First-principles data

[r2SCAN+rVV10] P42/mnm MgTa2O6(101) on P2/c ScTaO4(010): work of separation = 1.48 J/m², shortest distance across = 1.97 Å, interface dipole = -0.103 eV
[r2SCAN+rVV10 with HSE06 band edges] cubic gallium antimonide (110)/orthorhombic aluminum tantalate (010): valence offset (film less substrate) = 3.31 eV, conduction offset (film less substrate) = -1.05 eV
[r2SCAN+rVV10] orthorhombic bismuth metasilicate (100) covered by tantalum nitride (101̄1) [P6̄2m]: shortest distance across = 1.98 Å, interface dipole = -0.0293 eV
[r2SCAN+rVV10 with HSE06 band edges] Rh(111) on Sr2TiO4(001) (K2NiF4 structure): electron barrier = 1.10 eV
[r2SCAN] potassium/CdZnTe₂(110) interface: interface energy = -1.89 J/m²
[r2SCAN+rVV10] D0a TaNi₃(010) covered by hexagonal magnesium(101̄1): work of separation = 3.51 J/m², shortest distance across = 2.48 Å, contact potential = -0.933 eV
[r2SCAN+rVV10] Al(111) on Li-ended LiAlO2(101) (γ-LiAlO2 structure): spacing = 2.00 Å
[r2SCAN+rVV10] WS2 on WSeTe: binding energy = 17.9 meV/Å², spacing = 3.72 Å, interface dipole = 0.0863 eV
[r2SCAN+rVV10] niobium pentoxide (100) (B-type pentoxide type) covered by palladium(111): spacing = 2.05 Å
[r2SCAN+rVV10] orthorhombic CaBi₂ (Cmcm), (150) slab: surface energy = 0.63 J/m²
[derived from HSE06 and from an estimate of the branch point (r2SCAN)] orthorhombic CdBeS₂ (Pna2₁): shifted height of the branch point above the valence-band top = 1.933 eV
[r2SCAN+rVV10 with HSE06 band edges] C15 LuIr₂(111) on an orthorhombic Ba₅Sb₄(201) substrate (remark: this method failed a lab check: a barrier's change between two metals on one substrate): electron barrier = 0.170 eV, hole barrier = 0.543 eV
[r2SCAN+rVV10] β′-NbRu(101) covered by β′-TaRu(101): work of separation = 5.42 J/m², shortest distance across = 2.58 Å, contact potential = 0.174 eV
[r2SCAN+rVV10 with HSE06 band edges] monolayer PdS2 on NbSe2 (remark: this method failed a lab check: a barrier's change between two contacts, against spectra): electron barrier = 1.49 eV, hole barrier = 0.747 eV
[r2SCAN+rVV10 with HSE06 band edges] Pm-3m Ni3Si(110) on Pnma SrCaSn(100) (remark: this method failed a lab check: a barrier's change between two metals on one substrate): electron barrier = 0.352 eV, hole barrier = 0.267 eV
[r2SCAN] palladium/cadmium sulfide (0001) interface: interface energy = 0.612 J/m²
[r2SCAN+rVV10 with HSE06 band edges] ε-GaSe(0001)/hexagonal zinc sulfide (0001)A [4H polytype]: valence offset (film less substrate) = 1.48 eV, conduction offset (film less substrate) = -0.181 eV
[r2SCAN+rVV10] tetragonal chromium dioxide (100) covered by fcc platinum(100), lattice match 2: work of separation = 1.89 J/m², shortest distance across = 1.98 Å, contact potential = -0.681 eV
[r2SCAN+rVV10 with HSE06 band edges] Pnma MoO3(100) on P-3m1 La2O2Se(0001): valence offset (film less substrate) = -3.33 eV, conduction offset (film less substrate) = -3.39 eV
[r2SCAN+rVV10] Ruddlesden-Popper Ba₂ZrS₄(001) covered by body-centered tetragonal indium(001) (remark: this method failed a lab check: work of separation): work of separation = 0.508 J/m²
[r2SCAN+rVV10] bcc tungsten(100) covered by hexagonal praseodymium(0001): work of separation = 3.45 J/m², shortest distance across = 2.91 Å, contact potential = -1.07 eV
[r2SCAN+rVV10 with HSE06 band edges] hafnium oxide (101) (tetragonal zirconia structure) covered by copper(111): electron barrier = 2.35 eV
[r2SCAN+rVV10] cubic barium zirconate (100) covered by hexagonal CaAgP(101̄0): work of separation = 1.54 J/m², shortest distance across = 2.33 Å, interface dipole = 0.340 eV
[r2SCAN+rVV10 with HSE06 band edges] hexagonal tungsten mononitride (101̄0) on a tetragonal InPS₄(100) substrate (remark: this method failed a lab check: a barrier's change between two metals on one substrate): electron barrier = 1.23 eV, hole barrier = 2.24 eV
[r2SCAN+rVV10] Mg₃Si₂O₅(OH)₄ bilayer: gap between the layers' outermost nuclei = 2.11 Å
[r2SCAN+rVV10 with HSE06 band edges] trigonal silica(101̄0)/monoclinic bismuth vanadate (010): valence offset (film less substrate) = -1.48 eV, conduction offset (film less substrate) = 3.24 eV
[r2SCAN+rVV10 with HSE06 band edges] tetragonal Sr₄P₂O(001)/tetragonal platinum(II) sulfide (101): valence offset (film less substrate) = -0.274 eV, conduction offset (film less substrate) = 0.0651 eV
[r2SCAN+rVV10 with HSE06 band edges] tetragonal Cs₂HgO₂(001)/tetragonal barium titanate (100): valence offset (film less substrate) = 1.20 eV, conduction offset (film less substrate) = 1.32 eV
[r2SCAN+rVV10 with HSE06 band edges] orthorhombic strontium carbonate (001)/rhombohedral RbSmSe₂(101̄4) (remark: 4f levels left out): valence offset (film less substrate) = -2.13 eV, conduction offset (film less substrate) = 1.76 eV
[TASK] wolframite indium tantalate (P2/c): calculated band gap = 4.99 eV
[r2SCAN+rVV10] tetragonal copper indium diselenide (101) covered by rhombohedral strontium cyanamide (112̄0), lattice match 2: work of separation = 1.05 J/m², shortest distance across = 2.17 Å, interface dipole = -2.10 eV
[r2SCAN+rVV10] cubic rubidium telluride (111) covered by hexagonal zinc(0001) (remark: this method failed a lab check: work of separation): work of separation = 0.355 J/m²